DFT results

cleavage of the Si–O bond of a Si(OH)2-O unit in the ring cluster Si(OH)2O(SiH2O)3 (modelling SiO2) by H2PO4⁻ in aqueous solution, extra explicit waters: 3, etchant: 1 M, mechanism: associative / ωB97M-V/SMD//B3LYP-D4 (remark: this method missed its lab check; in ωB97M-V/SMD it lies below a neighboring minimum, so is no barrier from that side) / Gibbs free energy of TS3 (Si-O bond cleavage) relative to the separated reactants at 25 °C 64.1 kJ/mol
the aqueous cleavage of the Si-N bond of Si(NH2)2(OH)-NHSiH3 (a cluster model of silicon nitride) by F⁻, 2 further explicit waters, etchant at 1 mol/L, associative path / PBE0-D3(BJ)/SMD//B3LYP-D4 (remark: this method missed its lab check; in ωB97M-V/SMD it lies below a neighboring minimum, so is no barrier from that side) / Gibbs energy of the third activated complex (breaking of the Si-N bond and transfer of H) minus that of the separated reactants at 25 °C 61.7 kJ/mol
splitting of the Si–O linkage of Si(NH2)3-OSiH3 (a molecular model of silicon oxynitride) by the H2PO4⁻ anion in aqueous media, extra explicit waters: 3, etchant: 1 M, mechanism: associative / PBE0-D3(BJ)/SMD//B3LYP-D4 (remark: this method missed its lab check; in ωB97M-V/SMD it lies below a neighboring minimum, so is no barrier from that side) / relative Gibbs energy of the third transition state (hydrogen transfer, 25 °C, separated reactants = 0) -12.0 kJ/mol